Calculated properties

compound, space group, theory, avg. NN distance at the Ge site (6 neighbors) [Å]
cadmium orthogermanate, "C2/m, #12", r2SCAN meta-GGA, 1.946
Ge6 S2 Se1 Te3, "C2/m, #12", r2SCAN meta-GGA, 2.865
ordered Sn0.25Ge0.75S2, "C2/m, #12", r²SCAN+D3(BJ), 2.422
Ge6Se5Te, C2/m, r2SCAN meta-GGA, 2.845
zinc metagermanate, "C2/m, #12", r2SCAN meta-GGA, 1.928
ordered GeS0.2Se0.8, "C2/m, #12", r2SCAN meta-GGA, 2.789
ordered GeS0.6Se0.4, "C2/m, #12", r2SCAN meta-GGA, 2.747
Ge2 S1 Se1 Te2, "Pm, #6", r²SCAN+rVV10, 2.906